Formula & System & Theory & Remark & Rice-Wang change in the work of separation per solute atom (negative if embrittling) (solute at its most stable site on either fracture surface) [eV] \\
\hline
interstitial N at the Σ11 (113)[1-10] symmetric tilt grain boundary in L12 Al3Sc & one solute atom per 1.11 nm² & RPBE & not checked against measurements & -0.33 \\